Simulation summary

* Al(C2H5)2(MeCp) adsorbed on Al-terminated D023-ZrAl3(110): rev-vdW-DF2 (remark: some starts fell apart, so it may be short-lived) shortest bond from adsorbate Al to surface Al 2.82 Å, shortest bond from adsorbate C to surface Al 2.37 Å, longest Al-C bond length within the adsorbate 2.18 Å, longest C-C bond length within the adsorbate 1.54 Å
* Al(N(CH3)2)2(EtCp) adsorbed on Al-terminated Ni2Al3(10-11): rev-vdW-DF2 (remark: an adsorbate's ring lies on the surface, and has nearly left its metal) shortest bond from adsorbate Al to surface Al 2.53 Å, shortest bond from adsorbate C to surface Al 2.10 Å, shortest bond from adsorbate N to surface Al 2.07 Å, longest C-C bond length within the adsorbate 1.58 Å, Al-C bond length within the adsorbate 2.04 Å, Al-N bond length within the adsorbate 1.98 Å